Calculated properties

HI adsorbed on Ru(0001) precovered with 11.8 F per nm², 1.02 nm² cell | RPBE//rev-vdW-DF2 (remark: the same calculation in rev-vdW-DF2 missed its lab check on clean surfaces) | adsorption energy ΔE_ads (exothermic negative): 0.45 eV
OCHCHCO adsorbed on the Rh(100) surface | RPBE//rev-vdW-DF2 (remark: the same calculation in rev-vdW-DF2 missed its lab check) | adsorption energy ΔE_ads (exothermic negative): -1.30 eV | formation energy (gas-phase references: H2O, CH4, H2): 4.93 eV
AlH3(N(CH3)3) adsorbed on Mo(110) precovered with 5.3 I per nm², 1.12 nm² cell | rev-vdW-DF2 (remark: this method missed its lab check on clean surfaces; it may split as it lands) | adsorption energy ΔE_ads (exothermic negative): -2.44 eV
pyridine adsorbed on amorphous Ta2O5 with 4.7 OH per nm², adsorbed without dissociation, 0.79/nm² | r²SCAN+rVV10 (remark: not checked against measurements; distant slab atoms move, so it may depend on the cell's size; one small patch, and a learned potential made the glass; the surface is metastable, as it has a lower form) | adsorbate binding energy Eb (more negative = stronger binding): -1.49 eV
Si3H8 adsorbate on Si-terminated NiSi2(111) bearing 15.6 Ni atoms nm⁻², surface cell area 1.15 nm² | r²SCAN+rVV10//rev-vdW-DF2 (remark: the same calculation in rev-vdW-DF2 missed its lab check on clean surfaces; an adsorbate has partly split; it may split as it lands) | adsorption energy ΔE_ads (exothermic negative): -3.91 eV
Sn(NMe2)4 adsorbed on hydroxylated rutile SnO2(110), with 4.7 terminal OH and 4.7 bridging OH per nm², adsorbed without dissociation, 0.78/nm² | HSE06-D3//r²SCAN+rVV10 (remark: not checked against measurements; depends on the slab's thickness; at best metastable, as a reacted form is lower in r2SCAN+rVV10) | adsorbate binding energy Eb (more negative = stronger binding): -1.05 eV
Mo(CO)6 on C-type (bixbyite) Y2O3(111) after fluorination to 3.1 bridging F per square nanometre, adsorbed without dissociation, 0.52/nm² | ωB97M-V//r²SCAN+rVV10 (remark: not checked against measurements; a bond of the surface opens) | adsorbate binding energy Eb (more negative = stronger binding): -1.09 eV
adsorbed Ni(CH2CHCH2)2 on NiSi(111) (mixed Ni/Si termination, H precoverage 2.6 nm⁻²), surface cell area 1.16 nm² | RPBE//rev-vdW-DF2 (remark: the same calculation in rev-vdW-DF2 missed its lab check on clean surfaces; the layer rearranges into a higher form than its reference, and a lower one may exist) | adsorption energy ΔE_ads (exothermic negative): -0.67 eV | coverage-induced change in adsorption energy from the clean surface (positive if weaker): 1.11 eV
SiH3N(CH3)2 adsorbate on the Si-terminated (011) surface of IrSi (axis setting b < a < c) precovered with 5.1 F atoms per nm², surface cell area 1.57 nm² | r²SCAN+rVV10//rev-vdW-DF2 (remark: the same calculation in rev-vdW-DF2 missed its lab check on clean surfaces; it may split as it lands) | adsorption energy ΔE_ads (exothermic negative): -1.29 eV
I adatom on Al-terminated Ni2Al3(10-11) | rev-vdW-DF2 (remark: this method missed its lab check) | adsorption energy ΔE_ads (exothermic negative): -3.35 eV | formation energy with HI(g) and H2(g) as reference states: -2.23 eV
W(CH3)6 adsorbed on Si-terminated tetragonal WSi2(112) precovered with 3.2 N(CH3)2 per nm², surface cell area 1.24 nm² | r²SCAN+rVV10//rev-vdW-DF2 (remark: the same calculation in rev-vdW-DF2 missed its lab check on clean surfaces) | adsorption energy ΔE_ads (exothermic negative): -0.66 eV | coverage-induced change in adsorption energy from the clean surface (positive if weaker): -0.05 eV
AlH2(Me-amd) adsorbed on Al/Cu-terminated θ-CuAl2(101), Me-amd: N,N'-dimethylacetamidinate | optB88-vdW//rev-vdW-DF2 (remark: the same calculation in rev-vdW-DF2 missed its lab check) | adsorption energy ΔE_ads (exothermic negative): -1.62 eV | ΔE_form (ref. Al(s), CH4(g), NH3(g), H2(g)): 2.21 eV
adsorbed CO on 4H-SiC(000-1):H with every surface C site bearing one H, adsorbed without dissociation, 1.02/nm² | RPBE-D3//r²SCAN+rVV10 (remark: not checked against measurements) | adsorbate binding energy Eb (more negative = stronger binding): -0.13 eV
InMe3 adsorbed on bare monoclinic WO3(001), adsorbed without dissociation, 0.92/nm² | r²SCAN+rVV10 (remark: not checked against measurements; partly dissociated, with a bond stretched by over 18%; at best metastable, as a reacted form is lower in r2SCAN+rVV10) | adsorbate binding energy Eb (more negative = stronger binding): -1.09 eV
atomic I on RuSi(110) (CsCl structure, Ru/Si termination) precovered with 12.3 O nm⁻², surface cell area 0.97 nm² | rev-vdW-DF2 (remark: this method missed its lab check on clean surfaces; the surface itself rearranges; the layer rearranges into a lower form than its reference; the layer has a lower arrangement that the search missed; the search may have missed a lower arrangement of the layer; may include a further rebuilding of the surface) | adsorption energy ΔE_ads (exothermic negative): -2.28 eV | coverage-induced change in adsorption energy from the clean surface (positive if weaker): 0.44 eV
RhCl3 adsorbate on the Al/Rh-terminated RhAl(110) slab with a pre-existing Rh adlayer of 15.8 atoms nm⁻², surface cell area 1.01 nm² | RPBE//rev-vdW-DF2 (remark: the same calculation in rev-vdW-DF2 missed its lab check on clean surfaces; the surface itself rearranges; it may split as it lands) | adsorption energy ΔE_ads (exothermic negative): -3.46 eV